Calculated properties

| Compound | Symmetry | System | Method | Remark | Result |
|---|---|---|---|---|---|
| hexagonal La2O3 | P-3m1 | Ga on La's site | DD-RSH-CAM | - | nearest-neighbour Ga–O distance, charge state +3 1.83 Å; distance of the Ga atom from the lattice site, charge +3 0.55 Å; nearest-neighbour Ga–O distance, charge state +2 1.83 Å; distance of the Ga atom from the lattice site, charge +2 0.57 Å; nearest-neighbour Ga–O distance, charge state 0 1.86 Å; distance of the Ga atom from the lattice site, charge 0 0.78 Å |
| amorphous In-Ga-O with In:Ga = 1:5 | - | O atom (bonded to 1 In and 2 Ga; 2.79 Å from the defect) at an O vacancy (charge +2; the missing O was bonded to 1 In and 2 Ga; nearest metals Ga at 1.9 Å, In at 2.2 Å, Ga at 2.3 Å, Ga at 3.2 Å and Ga at 3.3 Å) | r2SCAN meta-GGA | such values missed their lab check; a learned potential made the glass | ¹⁷O QCC (C_Q) 5.97 MHz; asymmetry parameter of the nuclear quadrupole interaction 0.39 |
| amorphous oxide with a metal composition of In:Ga:Zn = 1:3:2 | - | O atom (bonded to 1 In, 1 Ga and 1 Zn; 2.62 Å from the defect) at an O vacancy (charge +2; the missing O was bonded to 1 In, 1 Ga and 2 Zn; nearest metals Ga at 1.9 Å, Zn at 2.3 Å, Zn at 2.3 Å, In at 2.8 Å and Zn at 3.4 Å) | r2SCAN meta-GGA | such values missed their lab check; a learned potential made the glass | ¹⁷O QCC (C_Q) 5.26 MHz; asymmetry parameter of the nuclear quadrupole interaction 0.75 |
| inward F diffusion at Al-terminated θ-CuAl2(001) | - | F areal density 1.4 nm⁻², from the energetically preferred site in the top 2.15 Å to that 2.15–5 Å below the surface | RPBE + harmonic transition-state theory on rescaled rev-vdW-DF2 geometries and vibrations | not checked against measurements | log₁₀(k/s⁻¹) at 200 °C 8.0; log₁₀(k/s⁻¹) at 300 °C 8.9; log₁₀(k/s⁻¹) at 400 °C 9.5 |
| quartz (silicon dioxide) | P3221 | defect pair of zirconium replacing silicon and arsenic replacing silicon, spin state with total moment 1 μB for defect charge 0 and 0 μB for defect charge -1 | r2SCAN meta-GGA | one charge is never the lowest (negative U); from an extrapolated curve; such barriers missed their lab check, and real ones can be far lower | classical barrier to hole trapping by the defect in charge state -1, from configuration-coordinate curves 0.51 eV |
| amorphous Ga-Zn oxide (Ga:Zn = 5:1) | - | O atom (neighbours Ga at 1.83 Å (which has 4 O), Ga at 1.90 Å (4 O), Zn at 1.95 Å (4 O)), defect-free, quenched sample 7 | HSE06 ΔSCF on r2SCAN geometries | not checked against measurements; a learned potential made the glass | EB(O 1s) − ⟨EB(O 1s, defect-free film)⟩ -0.19 eV |
| planar-constrained hexagonal h-ZnO with 4.17% of the cations replaced by Na and 4.17% by Ga | - | 0 GPa, Zn44Na2Ga2O48 quasirandom supercell, single configuration | r2SCAN+rVV10 | - | ECN of Zn 4.4; average bond length of Zn 2.024 Å; ECN of Na 4.8; average bond length of Na 2.204 Å; ECN of Ga 4.8; average bond length of Ga 1.938 Å |
| clean surface of Al2O3 in the amorphous phase | - | N atom (bonded to 2 C, and to Al of the surface) of intact adsorbed pyridine, areal coverage of 0.90 per square nanometer | HSE06 ΔSCF on r2SCAN+rVV10 geometries | one small patch, and a learned potential made the glass; a bond of the surface opens; less sure, as electrons probably drifted into a level that the hole pulls down | binding energy Eb of the nitrogen 1s level with respect to the vacuum level of the surface without adsorbates (calibrated to one measured line) 406.86 eV |
| O vacancy with added Cl near the interface of amorphous Al2O3 on ZnO(11-20) | - | 0.5 Å into the a-Al2O3 from interface 1 | HSE06 hybrid DFT | one site in one model; shallow levels aren't counted | stable charge state q for EF anywhere in the ZnO band gap 1 e |
| V_N near the Si2N2O/Si(001) interface | - | d = 3.3 Å into a-Si2N2O from interface 1, 3 Si nearest neighbors, EF − EV(Si) = 0, N2-molecule chemical potential | HISS | one site in one model; not checked against measurements | formation energy of the +1 charge state 4.11 eV; formation energy of the 0 charge state 4.85 eV; formation energy of the -1 charge state 6.23 eV |
| cubic scandium trialuminide (Al3Sc) | Pm-3m | random distribution of Hf on the Sc sublattice, mean over directions with stationary atoms, defect-to-lattice-site ratio 2.9:100, or 12% of the scandium positions | PBEsol + Kubo-Greenwood | over 15% unsure, as the sampled cells differ; the extrapolation to zero broadening is over 20% unsure | residual (zero-temperature) resistivity 3.7 μΩ·cm; residual resistivity per unit defect concentration 1.3 μΩ cm per % of sites |
| Si-C bond oxidation of Si(OH)F2-CH2SiH3 (cluster model for SiC or SiCO) by aqueous HO2⁻ | - | 3 additional explicit water molecules, 1 M etchant, stepwise oxidation | PBE0-D3(BJ)/SMD//B3LYP-D4 | this method missed its lab check | reactant-complex free energy at 25 °C, referenced to the free reactants -26.1 kJ/mol; Gibbs energy of activation Δ‡G for TS1 measured from the isolated reactants (formation of the Si-O bond, 25 °C) 18.3 kJ/mol; ΔG(separated reactants → intermediate adduct) at 25 °C -14.1 kJ/mol; Gibbs energy of the second transition state relative to the separated reactants (C-O forms, Si-C breaks and O-O breaks, 25 °C) 72.4 kJ/mol; Gibbs free energy change from the separated reactants to the product complex at 25 °C -333.7 kJ/mol |